| formula | space group | system | theory | result |
|---|---|---|---|---|
| orthorhombic Al$_2$N$_6$W$_3$ | Cmcm | - | r²SCAN | mass per unit volume 9.91 g/cm^3; decomposition energy ΔE$_d$ (compound minus competing phases) 99 meV per atom; atomization energy per atom 6.31 eV per atom |
| orthorhombic Al$_2$Nb$_3$Si$_2$Ti$_2$ | Pnma | - | r²SCAN | K$_0$ 154 GPa |
| tetragonal BeMgTe$_2$ | I$\bar{4}$2d | P incorporated on the Te sublattice | r2SCAN, against HSE06's band edges | P acceptor ionization energy 0.63 eV; min(E$_T$ − E$_V$, E$_C$ − E$_T$) for the deepest defect level 0.63 eV |
| cubic LiZn$_3$Zr$_2$ | P4$_3$32 | - | r²SCAN | formation energy from the elements -0.25 eV per atom |
| Mg3Co2Ge | Fd-3m | (111) surface, slab: large | r²SCAN | meta-GGA (r2SCAN) adsorption energy for *Cl -2.32 eV; OH adsorption energy (r2SCAN) -1.97 eV; difference in adsorption energy (Cl minus OH) at the r2SCAN level -0.35 eV |
| MgNi4O5 | P63/mmc | - | r2SCAN+U | shear modulus μ 107 GPa; E 273 GPa |
| trigonal CCuSr | P$\bar{3}$m1 | - | r²SCAN | cell volume per atom 22.0 Å³/atom |
| orthorhombic BiLuPt$_3$Sn$_2$Zr$_2$ | Imm2 | - | r²SCAN | net magnetic moment μ 0.00 Bohr magnetons per atom |
| monoclinic ordered Ba$_{0.5}$Sr$_{0.5}$Hf$_{0.25}$Zr$_{0.75}$O$_3$ | P2$_1$ | - | r²SCAN | mass per unit volume 6.34 g/cm^3; decomposition energy ΔE$_d$ (compound minus competing phases) 11 meV per atom; atomization energy per atom 6.86 eV per atom |
| monoclinic As$_2$O$_7$Ti | C2/c | - | r²SCAN | formation energy from the elements -1.89 eV per atom |
| half-Heusler MgPtSb | - | - | r2SCAN+rVV10 | shear modulus μ 39 GPa; E 103 GPa |
| monoclinic AlLiS$_4$Zn$_2$ | Pc | - | r²SCAN | self-trapping energy for holes 0.07 eV; depth of the in-gap state of the self-trapped hole 0.76 eV |
| rhombohedral BiKO$_6$PbTe | R$\bar{3}$ | - | r²SCAN | mass per unit volume 6.61 g/cm^3; decomposition energy ΔE$_d$ (compound minus competing phases) 23 meV per atom; atomization energy per atom 3.89 eV per atom |
| orthorhombic AsNSr$_3$ | Pnma | - | r²SCAN | mass per unit volume 4.43 g/cm^3; decomposition energy ΔE$_d$ (compound minus competing phases) -86 meV per atom; atomization energy per atom 3.71 eV per atom |
| triclinic CuGa$_2$HO$_4$ | P1 | - | r2SCAN+D4 | net magnetic moment μ 0.00 Bohr magnetons per atom |
| rhombohedral OSiY | R$\bar{3}$m | - | GGA-PBEsol | cell volume per atom 16.7 Å³/atom |